DFT results

Task: estimate the TASK result for Ba4HfTi3O12 in R3m.
Answer: calculated energy band gap 3.50 eV

Task: estimate the DFT-HSE06 result for HgNbHS<sub>2</sub> in P-6m2, #187.
Answer: calculated energy band gap 0.36 eV

Q: What does DFT-r2SCAN give for WC-type molybdenum mononitride?
A: The formation energy per atom is -0.41 eV atom⁻¹.
As measured, MoN (phase not stated) has a formation enthalpy of -70 kJ/mol, or -0.363 eV/atom.

Q: What does HSE06+D3 give for Cd<sub>2</sub>ZnO<sub>3</sub> in Cmc2<sub>1</sub>, #36?
A: The magnetic moment is 0.00 μB/atom.

Q: What does full matrix elements in PBEsol, on HSE06's bands give for SrZn<sub>2</sub>O<sub>3</sub> in Immm, #71?
A: The μ<sub>p</sub> (full-matrix-element calculation) is 14 cm2/V·s.

Q: What does DFT (LDA) give for Sc<sub>2</sub>WOs<sub>3</sub> in P6<sub>3</sub>/mmc, #194?
A: The shear modulus is 60 GPa and the Young's modulus of elasticity is 167 GPa.

Q: What does r2SCAN+rVV10, from the Fermi surface give for thallium bismuth diselenide (TlBiSe<sub>2</sub>) in P4/mmm, #123?
A: The ⟨ħω_p⟩ is 3.72 eV.

Task: estimate the DFT-r2SCAN result for IrPdIn<sub>2</sub> in Fm-3m, #225.
Answer: magnetic moment 0.00 μB/atom